{"compound": "Ti3ZrC3", "space_group": "Cmcm", "system": "in the unit cell of Ti3VC3", "method": "r2SCAN meta-GGA", "Debye temperature derived from elastic moduli [K]": 788.8}
{"compound": "VGe2", "space_group": "Fddd", "method": "DFT (PBEsol)", "Debye temperature derived from elastic moduli [K]": 461.7}
{"compound": "Cs2BaZn2S4", "space_group": "C2/m", "method": "DFT (PBEsol)", "Debye temperature derived from elastic moduli [K]": 197.5}
{"compound": "Ba7Y3S2", "space_group": "Cmmm", "method": "DFT (PBEsol)", "Debye temperature derived from elastic moduli [K]": 154.8}
{"compound": "PtPd2Cu", "space_group": "P4/mmm", "method": "r2SCAN meta-GGA", "Debye temperature derived from elastic moduli [K]": 282.9}
{"compound": "Zr2TiMo9", "space_group": "Immm", "method": "DFT (PBEsol)", "Debye temperature derived from elastic moduli [K]": 396.5}
{"compound": "Cr5Ru3", "space_group": "Cmmm", "system": "in the unit cell of Cr5Fe3", "method": "r2SCAN meta-GGA", "Debye temperature derived from elastic moduli [K]": 472.9}
{"compound": "SnSi5", "space_group": "Fmm2", "method": "MACE-MPA-0 (machine-learned potential)", "Debye temperature derived from elastic moduli [K]": 324.8}
{"compound": "VPtGe", "space_group": "P2_1/m", "method": "DFT (PBEsol)", "Debye temperature derived from elastic moduli [K]": 346.2}
{"compound": "Ti2VMoC4", "space_group": "C2/m", "method": "r2SCAN meta-GGA", "Debye temperature derived from elastic moduli [K]": 911.9}
{"compound": "TiPtAl2", "space_group": "P4/mmm", "method": "r2SCAN meta-GGA", "Debye temperature derived from elastic moduli [K]": 385.1}
{"compound": "TaPt2Ni", "space_group": "Pmmn", "method": "HSE06 hybrid DFT", "Debye temperature derived from elastic moduli [K]": 320.9}
{"compound": "Pb3CdSSe3", "space_group": "Cm", "method": "r2SCAN meta-GGA", "Debye temperature derived from elastic moduli [K]": 192.9}
{"compound": "CaAlF5", "space_group": "Immm", "method": "SevenNet-0 (machine-learned potential)", "Debye temperature derived from elastic moduli [K]": 502.4}
{"compound": "Ti2InGa", "space_group": "P4/mmm", "method": "r2SCAN meta-GGA", "Debye temperature derived from elastic moduli [K]": 407.1}
{"compound": "TaW2Ti4Cr2", "space_group": "C2/m", "method": "DFT (PBEsol)", "Debye temperature derived from elastic moduli [K]": 308.6}
{"compound": "CrPtNi6", "space_group": "P4/mmm", "method": "PET-OMat-S (machine-learned potential)", "Debye temperature derived from elastic moduli [K]": 417.9}
{"compound": "TiNi2Ga", "space_group": "P4/mmm", "method": "DFT (PBEsol)", "Debye temperature derived from elastic moduli [K]": 381.5}
{"compound": "Al6P2AsSb3", "space_group": "P3m1", "method": "DFT (PBEsol)", "Debye temperature derived from elastic moduli [K]": 339.9}
{"compound": "Mn2Rh5Cu", "space_group": "I4/mmm", "method": "PET-OMat-S (machine-learned potential)", "remark": "not the ground state", "Debye temperature derived from elastic moduli [K]": 429.1}
{"compound": "Ta2V", "space_group": "I4/mmm", "method": "r2SCAN meta-GGA", "Debye temperature derived from elastic moduli [K]": 253.5}
{"compound": "TaWIrPt5", "space_group": "Amm2", "system": "in the unit cell of TaWIrCo5", "method": "r2SCAN meta-GGA", "Debye temperature derived from elastic moduli [K]": 452.4}
{"compound": "Nb2CoZn", "space_group": "P4/mmm", "method": "HSE06 hybrid DFT", "Debye temperature derived from elastic moduli [K]": 347.0}
{"compound": "Ba3In2O5Se", "space_group": "P4/mmm", "method": "DFT (PBEsol)", "Debye temperature derived from elastic moduli [K]": 292.1}
{"compound": "Ga2AlB2As5", "space_group": "Imm2", "method": "MACE-MPA-0 (machine-learned potential)", "Debye temperature derived from elastic moduli [K]": 337.1}
{"compound": "Nb2PdTe4", "space_group": "C2/m", "method": "DFT (PBEsol)", "Debye temperature derived from elastic moduli [K]": 230.7}
{"compound": "IrCu11", "space_group": "C2/m", "method": "DFT (PBEsol)", "Debye temperature derived from elastic moduli [K]": 352.0}
{"compound": "VNiBi", "space_group": "P6_3/mmc", "method": "SevenNet-0 (machine-learned potential)", "remark": "not the ground state", "Debye temperature derived from elastic moduli [K]": 156.4}
{"compound": "La6As3PSe2", "space_group": "C2/m", "method": "r2SCAN meta-GGA", "Debye temperature derived from elastic moduli [K]": 287.8}
{"compound": "AgCdSbS4", "space_group": "I-4", "system": "on the lattice of AgCdPS4", "method": "r2SCAN meta-GGA", "Debye temperature derived from elastic moduli [K]": 157.1}
{"compound": "FrAgCu2S2", "space_group": "C2/m", "method": "DFT (PBEsol)", "Debye temperature derived from elastic moduli [K]": 142.4}
{"compound": "KInSe2", "space_group": "R-3m", "method": "DFT (PBEsol)", "Debye temperature derived from elastic moduli [K]": 230.5}